Simulation summary

| crystal | space group | case | theory | result |
|---|---|---|---|---|
| GeBi2Se4 | R3m | nanosheet, N = 2 layers | HSE06 | computed bandgap energy 0.0 eV |
| GeCrTe3 | - | point defect Ga_Cr in a sheet, on 1 of 6 sublattice sites | PBE | total spin magnetic moment of the cell 15 Bohr magnetons; largest on-site spin moment 2.801 Bohr magnetons |